- reaction Al(CH3CH(CH2)CH3)I2* → AlI2* + CH3CH(CH2)CH3* on Al/Cu-terminated η2-CuAl(001) (axes b < c < a): optB88-vdW//rev-vdW-DF2 (remark: this method puts whole depositions too far uphill) reaction energy (each species adsorbed separately) 0.19 eV
- decomposition of CHCCHCHCC* to CCHCHCC* + CH* on D0₂₃-structured (I4/mmm) ZrAl3(110) with Al termination: r²SCAN+rVV10//rev-vdW-DF2 (remark: not checked against measurements) reaction energy (each species adsorbed separately) -0.11 eV
- the reaction CC(CF3)O* → CF3CO* + C* on Rh(100): optB88-vdW//rev-vdW-DF2 (remark: not checked against measurements) reaction energy (each species adsorbed separately) -1.12 eV
- Hf(NH3)Br3(ads) → Hf(NH2)Br3(ads) + H(ads) on HfN(100) with mixed Hf/N termination: RPBE//rev-vdW-DF2 (remark: this method puts whole depositions too far uphill) reaction energy (each species adsorbed separately) -1.56 eV
- CHC(O)CHCC(ads) → CHCCHCC(ads) + O(ads) on RuAl(110) with mixed Al/Ru termination: optB88-vdW//rev-vdW-DF2 (remark: not checked against measurements) reaction energy (each species adsorbed separately) -0.96 eV
- methylated silica glass (SiCOH) with three Si atoms per methyl group (simulation cell Si30C10O55H30), reaction Si-CH3 + HBr → Si-Br + CH4 of one molecule with one Si-CH3 bond, site selected as typical, Si–C distance 1.83 Å, first shell of 3 O and 1 C for the attacked Si, 3 H and 1 Si for the leaving C, Si–C–neighbor angles 110°, 111°, 111°: PBE0-D3(BJ) on r²SCAN+rVV10 geometries (remark: the same calculation in r2SCAN+rVV10 missed its lab check on reaction energies; the glass is a bond-switching model) reaction energy (from the free gas and the empty glass, with the by-product removed to the gas, negative if favourable) -0.93 eV
- the reaction CH3CH(CH)N* → CH3C(CH)N* + H* on Co/Si-terminated CoSi2(110): rev-vdW-DF2 (remark: not checked against measurements) reaction energy (each species adsorbed separately) -0.01 eV
- AlI2* + CuCl* → AlClI2* + Cu* over the Al/Cu-terminated (101) face of theta-CuAl2: r²SCAN+rVV10//rev-vdW-DF2 (remark: this method puts whole depositions too far uphill) reaction energy (each species adsorbed separately) -0.28 eV
- hydrogenated amorphous silicon carbide (SiC:H) with 42% H (modelled as Si40C44H60), reaction Si-Si + H2S → Si-SH + H-Si of one molecule with one Si-Si bond, mean over 3 typical bonds: rev-vdW-DF2 on r²SCAN+rVV10 geometries (remark: the same calculation in r2SCAN+rVV10 missed its lab check on reaction energies; the glass is a bond-switching model; many such bonds gave no path) reaction energy (from the free gas and the empty glass, negative if favourable) 0.99 eV
- fluorinated β-Ga2O3(010), with 11.6 F per nm², ligand transfer F* + SiCl4 → Cl* + SiFCl3, which hands Cl to a top Ga atom (originally bonded to 3 F and 2 O), 1.37 nm² cell: HSE06-D3(BJ)//r²SCAN+rVV10 (remark: not checked against measurements; the ligand ends on another atom; the surface is metastable, as it has a lower form) reaction energy (from the most strongly bound state found to the separated products) 0.71 eV
- otherwise clean (110)-oriented GaAs surface, reaction CH3* + H* → CH4(g) (recombinative desorption) at two bonded surface atoms (In-CH3 and As-H), slab model with a 1.35 nm² lateral cell: r²SCAN+rVV10 (remark: not checked against measurements) reaction energy (to the separated products) -0.40 eV, reaction energy (to the adsorbed products, before desorption) -0.60 eV, desorption energy of the gaseous product 0.21 eV
- bare TiN(100) facet, reaction WF5* → WF4* + F* (further dissociation; following WF6 → WF5* + F*; the grafted W is bonded to one N of the surface), slab model with a 1.16 nm² lateral cell: RPBE//r²SCAN+rVV10 (remark: not checked against measurements; its electronic state is in doubt) reaction energy 0.41 eV, reaction energy (to the product, at the best site found) 0.48 eV